First-principles data

clean RuAl(110) slab, surface Ru atom (bonded to 6 Al and 4 Ru, and to Cl of the adsorbate; 0.1 Å above the adsorbate-free surface's top heavy atom; one of 4 alike) beside intact adsorbed Si2Cl6, surface coverage 1.00 nm⁻² by RPBE ΔSCF on r²SCAN+rVV10 geometries (remark: its lab check passed, but had no case like this; at best metastable, as a reacted form is lower) -> Ru 3d5/2 CLS relative to the substrate component 0.01 eV